Calculations on a (001) surface slab of AgMgBa (about 9 Å thick (on the ordered crystal's own axes), with Ca for the outermost Ba) with DFT (PBEsol) yield an average distance from each atom to its closest neighbor of 2.919 angstrom, a thickness between the outermost atoms of 7.318 angstrom and a distance from a substituted site to the nearest host atom in the film of 3.079 angstrom.